{"formula": "FeOsO4", "sg": "I41md", "xc": "r2SCAN+U", "NN Os–O separation [Å]": 1.93, "NN Fe–O separation [Å]": 1.96}